Computed values

short-circuited TiC(111)/wz-Ga0.67Sc0.33N(0001)/TiC(111) heterostructure with each electrode terminated by its C plane, 8 cation planes thick, ordered alloy with zigzag chains of the rarer cation, rock-salt TiC strained to fit the film, single domain, at the interface that the polarization points away from | r2SCAN+rVV10 (remark: not checked against measurements; the electrode is strained by up to 6.3%; an electrode reconstructed; an interface reacted) | N_contacts/A for N(film)–C(electrode) 10.6 per nm² | min. contact length (film N to electrode C) 1.37 angstrom | average N–C contact length (N in the film, C in the electrode) 1.41 angstrom | N_contacts/A for Ga(film)–C(electrode) 7.0 per nm² | min. contact length (film Ga to electrode C) 1.99 angstrom | average Ga–C contact length (Ga in the film, C in the electrode) 2.01 angstrom